Relaxed structures from a DFT study of the reaction NH2* + H2O2 → OOH* + NH3 (surface group's replacement) on AlN(10-10), with one NH2 on each top Al and one H on each top N

They can include metastable forms, forms that only their symmetry keeps from distorting, and reference structures, such as a clean host or a free molecule. Many lattices were held, and may come from another functional. Learned potentials proposed many of the starting structures, and made any amorphous part.

A slab (48 Al, 38 H, 60 N and 2 O atoms), relaxed in r2SCAN+rVV10 with the first 72 atoms held:
148
Lattice="10.556 0 0 -4.6852 8.7729 0 0 0 27.5" pbc="T T F"
H 1.182 0.505 6
H 3.919 1.971 6
H 6.657 3.428 6
H -1.161 4.895 6
H 1.577 6.352 6
H 4.315 7.818 6
H 2.739 0.37 6.476
H 5.476 1.83 6.475
H 8.215 3.294 6.476
H 0.396 4.754 6.476
H 3.135 6.218 6.476
H 5.872 7.679 6.476
N 1.778 0.233 6.77
N 4.515 1.695 6.77
N 7.253 3.156 6.77
N -0.566 4.62 6.77
N 2.173 6.081 6.771
N 4.91 7.544 6.77
H 8.093 1.277 7.665
H 0.274 2.738 7.665
H 3.012 4.201 7.665
H 5.75 5.662 7.665
H -2.068 7.125 7.665
H 0.67 8.586 7.665
Al 1.391 0.721 8.49
Al 4.128 2.183 8.49
Al 6.866 3.645 8.49
Al -0.952 5.107 8.49
Al 1.786 6.569 8.49
Al 4.524 8.031 8.49
N 8.298 0.921 8.607
N 0.48 2.384 8.607
N 3.218 3.846 8.607
N 5.956 5.308 8.607
N -1.863 6.77 8.607
N 0.875 8.232 8.607
N 3.023 0.95 9.423
N 5.761 2.412 9.423
N -2.057 3.875 9.423
N 0.681 5.337 9.423
N 3.418 6.799 9.423
N -4.4 8.261 9.423
Al 6.633 0.752 9.457
Al 9.371 2.214 9.457
Al 1.553 3.676 9.457
Al 4.29 5.138 9.457
Al 7.028 6.6 9.457
Al -0.79 8.062 9.457
Al 0.003 0.001 11.213
N 6.924 0.212 11.232
Al 2.741 1.463 11.213
N -0.894 1.674 11.232
Al 5.479 2.925 11.213
N 1.843 3.136 11.232
Al -2.339 4.387 11.213
N 4.581 4.598 11.232
Al 0.398 5.849 11.213
N -3.237 6.06 11.232
Al 3.136 7.311 11.213
N -0.499 7.522 11.232
Al 5.278 0.001 12.131
N 1.648 0.213 12.116
Al 8.016 1.463 12.131
N 4.386 1.676 12.116
Al 0.198 2.925 12.131
N 7.124 3.138 12.116
Al 2.936 4.387 12.131
N -0.694 4.6 12.116
Al 5.673 5.849 12.131
N 2.043 6.062 12.116
Al -2.145 7.311 12.131
N 4.781 7.524 12.116
Al 1.37 0.732 13.905
N 8.296 0.945 13.916
Al 4.107 2.195 13.905
N 0.478 2.406 13.918
Al 6.845 3.656 13.905
N 3.215 3.869 13.922
Al -0.974 5.118 13.902
N 5.952 5.329 13.921
Al 1.765 6.579 13.903
N -1.867 6.792 13.917
Al 4.503 8.043 13.902
N 0.872 8.255 13.917
Al 6.648 0.736 14.815
N 3.015 0.946 14.806
Al -1.167 2.194 14.819
N 5.75 2.409 14.806
Al 1.57 3.653 14.822
N -2.064 3.868 14.801
Al 4.31 5.116 14.825
N 0.672 5.325 14.796
Al -3.511 6.58 14.82
N 3.415 6.788 14.796
Al -0.776 8.044 14.817
N -4.407 8.252 14.801
Al 10.544 0.021 16.574
N 6.935 0.22 16.593
Al 2.73 1.476 16.587
N -0.882 1.68 16.604
Al 5.462 2.937 16.589
N 1.855 3.138 16.619
Al -2.35 4.411 16.574
N 4.586 4.602 16.628
Al 0.373 5.872 16.565
N -3.234 6.066 16.612
Al 3.121 7.34 16.562
N -0.501 7.527 16.598
N 1.65 0.187 17.426
N 4.394 1.64 17.427
N 7.139 3.118 17.405
N -0.686 4.575 17.424
N 2.038 6.058 17.392
N 4.783 7.502 17.425
Al 8.038 1.445 17.53
Al 0.216 2.909 17.545
Al 2.934 4.396 17.523
Al 5.693 5.843 17.543
Al -2.124 7.299 17.544
Al 0.623 8.743 17.534
H 1.82 6.403 18.339
H 1.437 0.537 18.37
H 4.295 1.928 18.407
H 6.953 3.373 18.378
H -0.895 4.941 18.365
H 4.554 7.882 18.356
N 8.397 0.945 19.246
N 0.976 8.203 19.244
N 0.586 2.405 19.263
N 3.181 4.092 19.336
N 6.009 5.413 19.324
N -1.752 6.785 19.257
H 7.005 5.459 19.546
H 1.947 8.352 19.514
H 9.345 1.079 19.579
H 1.534 2.495 19.609
H -0.791 6.963 19.551
H 3.941 4.672 19.686
H 2.365 4.341 19.89
H 7.758 1.236 19.979
H -0.033 2.637 20.03
H 5.567 6.024 20.008
H -2.346 7.066 20.029
H 0.43 8.654 19.974
O 5.797 2.628 20.066
H 5.752 3.62 20.069
H 3.897 2.794 20.216
O 4.554 2.202 20.704

A slab (48 Al, 38 H, 60 N and 2 O atoms), relaxed in r2SCAN+rVV10 with the first 72 atoms held:
148
Lattice="10.556 0 0 -4.6852 8.7729 0 0 0 27.5" pbc="T T F"
H 1.182 0.505 6
H 3.92 1.971 6
H 6.657 3.428 6
H -1.161 4.895 6
H 1.577 6.352 6
H 4.315 7.818 6
H 2.739 0.37 6.476
H 5.476 1.83 6.475
H 8.215 3.294 6.476
H 0.396 4.754 6.476
H 3.135 6.218 6.476
H 5.872 7.679 6.476
N 1.778 0.233 6.77
N 4.515 1.695 6.77
N 7.253 3.156 6.77
N -0.566 4.62 6.77
N 2.173 6.081 6.771
N 4.91 7.544 6.77
H 8.093 1.277 7.665
H 0.274 2.738 7.665
H 3.012 4.201 7.665
H 5.75 5.662 7.665
H -2.068 7.125 7.665
H 0.67 8.586 7.665
Al 1.391 0.721 8.49
Al 4.128 2.183 8.49
Al 6.866 3.645 8.49
Al -0.952 5.107 8.49
Al 1.786 6.569 8.49
Al 4.524 8.031 8.49
N 8.298 0.921 8.608
N 0.48 2.384 8.607
N 3.218 3.846 8.607
N 5.956 5.308 8.607
N -1.863 6.77 8.607
N 0.875 8.232 8.607
N 3.023 0.95 9.423
N 5.761 2.412 9.423
N -2.057 3.875 9.423
N 0.681 5.337 9.423
N 3.418 6.799 9.423
N -4.4 8.261 9.423
Al 6.633 0.752 9.457
Al 9.371 2.214 9.457
Al 1.553 3.676 9.457
Al 4.29 5.138 9.457
Al 7.028 6.6 9.457
Al -0.79 8.062 9.457
Al 0.003 0.001 11.213
N 6.924 0.212 11.232
Al 2.741 1.463 11.213
N -0.894 1.674 11.232
Al 5.479 2.925 11.213
N 1.844 3.136 11.232
Al -2.339 4.387 11.213
N 4.581 4.598 11.232
Al 0.398 5.849 11.213
N -3.237 6.06 11.232
Al 3.136 7.311 11.213
N -0.499 7.522 11.232
Al 5.278 0.001 12.131
N 1.648 0.214 12.116
Al 8.016 1.463 12.131
N 4.386 1.676 12.116
Al 0.198 2.925 12.131
N 7.124 3.138 12.116
Al 2.936 4.387 12.131
N -0.694 4.6 12.116
Al 5.673 5.849 12.131
N 2.043 6.062 12.116
Al -2.145 7.311 12.131
N 4.781 7.524 12.116
Al 1.371 0.732 13.906
N 8.296 0.943 13.916
Al 4.106 2.196 13.904
N 0.477 2.406 13.917
Al 6.846 3.658 13.904
N 3.213 3.869 13.919
Al -0.974 5.119 13.904
N 5.952 5.329 13.922
Al 1.765 6.581 13.903
N -1.869 6.792 13.921
Al 4.506 8.042 13.904
N 0.869 8.255 13.918
Al 6.648 0.736 14.812
N 3.017 0.947 14.805
Al -1.167 2.192 14.817
N 5.753 2.408 14.799
Al 1.568 3.656 14.821
N -2.063 3.868 14.804
Al 4.305 5.115 14.823
N 0.672 5.331 14.801
Al -3.512 6.576 14.827
N 3.413 6.79 14.798
Al -0.778 8.046 14.818
N -4.404 8.25 14.804
Al -0.002 0.021 16.579
N 6.929 0.22 16.595
Al 2.725 1.489 16.582
N -0.884 1.674 16.599
Al 5.467 2.946 16.575
N 1.845 3.143 16.608
Al 8.202 4.399 16.581
N 4.578 4.596 16.616
Al 0.372 5.876 16.57
N 7.319 6.054 16.625
Al 3.126 7.34 16.566
N -0.508 7.531 16.609
N 1.665 0.192 17.429
N 4.393 1.662 17.42
N 7.137 3.101 17.417
N -0.686 4.578 17.424
N 2.04 6.058 17.403
N 4.792 7.501 17.418
Al 8.045 1.436 17.534
Al 0.212 2.9 17.543
Al 2.933 4.386 17.541
Al 0.612 8.757 17.513
Al 5.682 5.823 17.55
Al -2.142 7.293 17.551
H 1.43 0.577 18.36
H 4.292 1.939 18.406
H 6.953 3.428 18.373
H -0.822 4.935 18.377
H 1.871 6.404 18.353
H 4.563 7.827 18.366
N 0.553 2.347 19.248
N 8.339 0.897 19.251
N 3.102 4.155 19.331
N 5.86 5.276 19.307
N -1.849 6.796 19.286
N 0.879 8.413 19.3
H 9.297 0.855 19.581
H 1.406 2.743 19.635
H 1.845 8.383 19.623
H 4.903 5.128 19.651
H -2.293 5.976 19.68
H 0.338 7.677 19.743
H 3.587 3.421 19.836
H 6.298 5.943 19.936
H 7.786 1.345 19.978
H -0.162 2.409 19.962
H 2.473 4.624 19.971
H -1.807 7.49 20.023
H 5.18 1.128 20.103
H 6.034 3.588 20.149
O 4.909 2.043 20.452
O 6.21 2.7 20.563

A slab (48 Al, 35 H, 59 N and 2 O atoms), relaxed in r2SCAN+rVV10 with the first 72 atoms held:
144
Lattice="10.556 0 0 -4.6852 8.7729 0 0 0 27.5" pbc="T T F"
H 1.182 0.505 6
H 3.919 1.971 6
H 6.657 3.428 6
H -1.161 4.895 6
H 1.577 6.352 6
H 4.315 7.818 6
H 2.739 0.37 6.476
H 5.476 1.83 6.475
H 8.215 3.294 6.476
H 0.396 4.754 6.476
H 3.135 6.218 6.476
H 5.872 7.679 6.476
N 1.778 0.233 6.77
N 4.515 1.695 6.77
N 7.253 3.156 6.77
N -0.566 4.62 6.77
N 2.173 6.081 6.771
N 4.91 7.544 6.77
H 8.093 1.277 7.665
H 0.274 2.738 7.665
H 3.012 4.201 7.665
H 5.75 5.662 7.665
H -2.068 7.125 7.665
H 0.67 8.586 7.665
Al 1.391 0.721 8.49
Al 4.128 2.183 8.49
Al 6.866 3.645 8.49
Al -0.952 5.107 8.49
Al 1.786 6.569 8.49
Al 4.524 8.031 8.49
N 8.298 0.921 8.607
N 0.48 2.384 8.607
N 3.218 3.846 8.607
N 5.956 5.308 8.607
N -1.863 6.77 8.607
N 0.875 8.232 8.607
N 3.023 0.95 9.423
N 5.761 2.412 9.423
N -2.057 3.875 9.423
N 0.681 5.337 9.423
N 3.418 6.799 9.423
N -4.4 8.261 9.423
Al 6.633 0.752 9.457
Al 9.371 2.214 9.457
Al 1.553 3.676 9.457
Al 4.29 5.138 9.457
Al 7.028 6.6 9.457
Al -0.79 8.062 9.457
Al 0.003 0.001 11.213
N 6.924 0.212 11.232
Al 2.741 1.463 11.213
N -0.894 1.674 11.232
Al 5.479 2.925 11.213
N 1.843 3.136 11.232
Al -2.339 4.387 11.213
N 4.581 4.598 11.232
Al 0.398 5.849 11.213
N -3.237 6.06 11.232
Al 3.136 7.311 11.213
N -0.499 7.522 11.232
Al 5.278 0.001 12.131
N 1.648 0.213 12.116
Al 8.016 1.463 12.131
N 4.386 1.676 12.116
Al 0.198 2.925 12.131
N 7.124 3.138 12.116
Al 2.936 4.387 12.131
N -0.694 4.6 12.116
Al 5.673 5.849 12.131
N 2.043 6.062 12.116
Al -2.145 7.311 12.131
N 4.781 7.524 12.116
Al 1.369 0.731 13.905
N 8.296 0.944 13.917
Al 4.106 2.193 13.904
N 0.476 2.405 13.919
Al 6.845 3.656 13.904
N 3.214 3.868 13.918
Al -0.973 5.118 13.904
N 5.954 5.331 13.919
Al 1.765 6.579 13.904
N -1.867 6.792 13.919
Al 4.504 8.043 13.903
N 0.872 8.254 13.918
Al 6.651 0.732 14.813
N 3.015 0.941 14.802
Al -1.169 2.194 14.822
N 5.753 2.403 14.8
Al 1.567 3.656 14.82
N -2.065 3.867 14.803
Al 4.307 5.119 14.817
N 0.671 5.329 14.8
Al -3.51 6.581 14.824
N 3.414 6.792 14.798
Al -0.774 8.04 14.818
N 6.147 8.253 14.807
Al 10.543 0.023 16.581
N 6.938 0.213 16.602
Al 2.72 1.485 16.577
N -0.895 1.678 16.613
Al 5.458 2.949 16.571
N 1.845 3.141 16.607
Al -2.354 4.41 16.578
N 4.589 4.606 16.605
Al 0.382 5.862 16.58
N -3.225 6.07 16.614
Al 3.118 7.321 16.573
N -0.486 7.526 16.608
N 1.651 0.193 17.422
N 4.39 1.653 17.416
N 7.123 3.116 17.418
N -0.694 4.575 17.427
N 2.043 6.035 17.409
N 4.783 7.499 17.431
Al 5.3 0 17.498
Al 8.025 1.458 17.531
Al 0.213 2.913 17.546
Al 2.951 4.377 17.534
Al 5.698 5.831 17.54
Al -2.119 7.304 17.552
H 1.449 0.542 18.37
H 4.195 1.981 18.372
H 6.905 3.48 18.357
H -0.889 4.959 18.366
H 1.941 6.408 18.372
H 4.602 7.808 18.391
O 0.814 8.592 19.247
N 8.287 0.997 19.301
N 0.557 2.391 19.263
N 3.314 3.89 19.253
N 6.092 5.332 19.252
N -1.706 6.826 19.267
H 9.253 1.04 19.619
H 1.515 2.524 19.579
H 4.274 3.967 19.569
H 7.047 5.458 19.569
H -0.826 7.223 19.597
H 2.669 8.377 19.631
O 1.908 7.71 19.669
H 7.734 1.509 19.983
H -0.047 2.689 20.02
H 2.716 4.176 20.019
H 5.478 5.533 20.031
H -2.376 6.997 20.008

A slab (48 Al, 35 H, 59 N and 2 O atoms), relaxed in r2SCAN+rVV10 with the first 72 atoms held:
144
Lattice="10.556 0 0 -4.6852 8.7729 0 0 0 27.5" pbc="T T F"
H 1.182 0.505 6
H 3.919 1.971 6
H 6.657 3.428 6
H -1.161 4.895 6
H 1.577 6.352 6
H 4.315 7.818 6
H 2.739 0.37 6.476
H 5.476 1.83 6.475
H 8.215 3.294 6.476
H 0.396 4.754 6.476
H 3.135 6.218 6.476
H 5.872 7.679 6.476
N 1.778 0.233 6.77
N 4.515 1.695 6.77
N 7.253 3.156 6.77
N -0.566 4.62 6.77
N 2.173 6.081 6.771
N 4.91 7.544 6.77
H 8.093 1.277 7.665
H 0.274 2.738 7.665
H 3.012 4.201 7.665
H 5.75 5.662 7.665
H -2.068 7.125 7.665
H 0.67 8.586 7.665
Al 1.391 0.721 8.49
Al 4.128 2.183 8.49
Al 6.866 3.645 8.49
Al -0.952 5.107 8.49
Al 1.786 6.569 8.49
Al 4.524 8.031 8.49
N 8.298 0.921 8.607
N 0.48 2.384 8.607
N 3.218 3.846 8.607
N 5.956 5.308 8.607
N -1.863 6.77 8.607
N 0.875 8.232 8.607
N 3.023 0.95 9.423
N 5.761 2.412 9.423
N -2.057 3.875 9.423
N 0.681 5.337 9.423
N 3.418 6.799 9.423
N -4.4 8.261 9.423
Al 6.633 0.752 9.457
Al 9.371 2.214 9.457
Al 1.553 3.676 9.457
Al 4.29 5.138 9.457
Al 7.028 6.6 9.457
Al -0.79 8.062 9.457
Al 0.003 0.001 11.213
N 6.924 0.212 11.232
Al 2.741 1.463 11.213
N -0.894 1.674 11.232
Al 5.479 2.925 11.213
N 1.843 3.136 11.232
Al -2.339 4.387 11.213
N 4.581 4.598 11.232
Al 0.398 5.849 11.213
N -3.237 6.06 11.232
Al 3.136 7.311 11.213
N -0.499 7.522 11.232
Al 5.278 0.001 12.131
N 1.648 0.213 12.116
Al 8.016 1.463 12.131
N 4.386 1.676 12.116
Al 0.198 2.925 12.131
N 7.124 3.138 12.116
Al 2.936 4.387 12.131
N -0.694 4.6 12.116
Al 5.673 5.849 12.131
N 2.043 6.062 12.116
Al -2.145 7.311 12.131
N 4.781 7.524 12.116
Al 1.368 0.731 13.906
N 8.296 0.945 13.917
Al 4.105 2.193 13.904
N 0.475 2.405 13.919
Al 6.845 3.657 13.904
N 3.214 3.868 13.918
Al -0.974 5.118 13.904
N 5.954 5.331 13.919
Al 1.765 6.579 13.904
N -1.867 6.793 13.919
Al 4.504 8.043 13.903
N 0.872 8.254 13.918
Al 6.651 0.732 14.812
N 3.015 0.941 14.803
Al -1.169 2.194 14.822
N 5.753 2.403 14.8
Al 1.567 3.656 14.82
N -2.066 3.867 14.803
Al 4.307 5.119 14.817
N 0.671 5.329 14.799
Al -3.51 6.581 14.825
N 3.414 6.793 14.797
Al -0.774 8.041 14.818
N 6.146 8.254 14.807
Al 10.542 0.023 16.582
N 6.937 0.213 16.602
Al 2.718 1.485 16.577
N -0.896 1.678 16.614
Al 5.458 2.95 16.572
N 1.844 3.141 16.607
Al -2.355 4.409 16.578
N 4.589 4.607 16.605
Al 0.382 5.862 16.579
N -3.226 6.07 16.615
Al 3.118 7.321 16.572
N -0.487 7.527 16.608
N 1.651 0.192 17.424
N 4.388 1.655 17.416
N 7.123 3.116 17.419
N -0.694 4.576 17.427
N 2.043 6.036 17.407
N 4.782 7.499 17.432
Al 5.298 0.002 17.496
Al 8.024 1.457 17.532
Al 0.212 2.914 17.547
Al 2.95 4.378 17.534
Al 5.697 5.831 17.54
Al -2.119 7.304 17.552
H 1.448 0.542 18.371
H 4.194 1.977 18.374
H 6.906 3.481 18.358
H -0.891 4.964 18.363
H 1.939 6.409 18.37
H 4.6 7.806 18.392
O 0.808 8.6 19.246
N 8.282 0.991 19.302
N 0.552 2.394 19.266
N 3.303 3.898 19.256
N 6.09 5.331 19.253
N -1.703 6.823 19.265
H 9.248 1.036 19.622
H 1.507 2.536 19.584
H 4.264 3.963 19.576
H 7.044 5.457 19.573
H -0.826 7.221 19.6
H 2.659 8.371 19.632
O 1.893 7.709 19.671
H 7.727 1.504 19.982
H -0.057 2.698 20.018
H 2.708 4.205 20.016
H 5.474 5.528 20.031
H -2.376 6.986 20.005

A slab (48 Al, 35 H, 59 N and 2 O atoms), relaxed in r2SCAN+rVV10 with the first 72 atoms held:
144
Lattice="10.556 0 0 -4.6852 8.7729 0 0 0 27.5" pbc="T T F"
H 1.182 0.505 6
H 3.919 1.971 6
H 6.657 3.428 6
H -1.161 4.895 6
H 1.577 6.352 6
H 4.315 7.818 6
H 2.739 0.37 6.476
H 5.476 1.83 6.475
H 8.215 3.294 6.476
H 0.396 4.754 6.476
H 3.135 6.218 6.476
H 5.872 7.679 6.476
N 1.778 0.233 6.77
N 4.515 1.695 6.77
N 7.253 3.156 6.77
N -0.566 4.62 6.77
N 2.173 6.081 6.771
N 4.91 7.544 6.77
H 8.093 1.277 7.665
H 0.274 2.738 7.665
H 3.012 4.201 7.665
H 5.75 5.662 7.665
H -2.068 7.125 7.665
H 0.67 8.586 7.665
Al 1.391 0.721 8.49
Al 4.128 2.183 8.49
Al 6.866 3.645 8.49
Al -0.952 5.107 8.49
Al 1.786 6.569 8.49
Al 4.524 8.031 8.49
N 8.298 0.921 8.607
N 0.48 2.384 8.607
N 3.218 3.846 8.607
N 5.956 5.308 8.607
N -1.863 6.77 8.607
N 0.875 8.232 8.607
N 3.023 0.95 9.423
N 5.761 2.412 9.423
N -2.057 3.875 9.423
N 0.681 5.337 9.423
N 3.418 6.799 9.423
N -4.4 8.261 9.423
Al 6.633 0.752 9.457
Al 9.371 2.214 9.457
Al 1.553 3.676 9.457
Al 4.29 5.138 9.457
Al 7.028 6.6 9.457
Al -0.79 8.062 9.457
Al 0.003 0.001 11.213
N 6.924 0.212 11.232
Al 2.741 1.463 11.213
N -0.894 1.674 11.232
Al 5.479 2.925 11.213
N 1.843 3.136 11.232
Al -2.339 4.387 11.213
N 4.581 4.598 11.232
Al 0.398 5.849 11.213
N -3.237 6.06 11.232
Al 3.136 7.311 11.213
N -0.499 7.522 11.232
Al 5.278 0.001 12.131
N 1.648 0.213 12.116
Al 8.016 1.463 12.131
N 4.386 1.676 12.116
Al 0.198 2.925 12.131
N 7.124 3.138 12.116
Al 2.936 4.387 12.131
N -0.694 4.6 12.116
Al 5.673 5.849 12.131
N 2.043 6.062 12.116
Al -2.145 7.311 12.131
N 4.781 7.524 12.116
Al 1.369 0.733 13.905
N 8.298 0.943 13.915
Al 4.106 2.194 13.904
N 0.476 2.407 13.92
Al 6.845 3.658 13.904
N 3.214 3.868 13.919
Al -0.973 5.118 13.905
N 5.952 5.332 13.92
Al 1.765 6.579 13.904
N -1.867 6.792 13.918
Al 4.504 8.041 13.905
N 0.871 8.254 13.916
Al 6.65 0.735 14.806
N 3.015 0.944 14.805
Al -1.171 2.195 14.822
N 5.753 2.406 14.8
Al 1.569 3.655 14.822
N -2.065 3.868 14.801
Al 4.307 5.115 14.821
N 0.675 5.329 14.804
Al -3.511 6.581 14.825
N 3.411 6.787 14.804
Al -0.777 8.041 14.814
N -4.408 8.255 14.803
Al -0.014 0.026 16.577
N 6.931 0.211 16.587
Al 2.723 1.488 16.582
N -0.897 1.682 16.613
Al 5.468 2.943 16.578
N 1.847 3.146 16.613
Al -2.354 4.406 16.578
N 4.587 4.6 16.611
Al 0.377 5.862 16.579
N -3.225 6.066 16.612
Al 3.12 7.327 16.576
N -0.495 7.52 16.6
N 1.649 0.196 17.422
N 4.397 1.644 17.413
N 7.139 3.106 17.42
N -0.693 4.578 17.427
N 2.04 6.048 17.438
N 4.792 7.49 17.415
Al 8.021 1.433 17.532
Al 0.211 2.916 17.545
Al 2.956 4.374 17.548
Al 5.701 5.823 17.542
Al -2.126 7.303 17.55
Al 0.606 8.763 17.483
H 1.444 0.534 18.373
H 4.238 1.932 18.388
H 6.915 3.461 18.363
H -0.896 4.959 18.365
H 1.887 6.371 18.4
H 4.644 7.843 18.365
O 0.941 8.241 19.15
N 6.103 5.317 19.245
N 8.161 0.926 19.291
N 0.519 2.42 19.273
N 3.305 3.92 19.269
N -1.724 6.83 19.266
H 1.476 2.503 19.602
H 4.26 3.889 19.606
H 7.052 5.452 19.576
H -0.826 7.189 19.591
H 3.247 8.75 19.57
H 8.971 1.218 19.825
H 6.431 1.004 19.948
O 5.487 0.69 19.969
H -0.079 2.735 20.028
H 2.695 4.119 20.05
H 5.474 5.435 20.027
H -2.389 7.02 20.007
